Calculated properties

Within DFT-LDA, CoNiSi<sub>2</sub> [Pmn2<sub>1</sub>] is found to have a N(E) within ~0.2 eV of E<sub>F</sub> of 0.322 states/eV per atom.
PbSi<sub>3</sub> [P-3m1] was studied in DFT (PBEsol), where its N(E) within ~0.2 eV of E<sub>F</sub> equals 0.176 states/eV per atom.
Within r2SCAN meta-GGA, Al<sub>3</sub>Co<sub>2</sub>Cu [C2/m] ((001) biaxial strain, ε = -3.6%) is found to have a N(E) within ~0.2 eV of E<sub>F</sub> of 0.568 states/eV per atom, a spin polarization ratio near the Fermi energy of -36.80 % and a maximum site-projected spin moment of 1.103 μ_B.
Sc2Al2C2Ge [R3m] was studied in DFT-LDA, where its N(E) within ~0.2 eV of E<sub>F</sub> equals 0.529 states/eV per atom.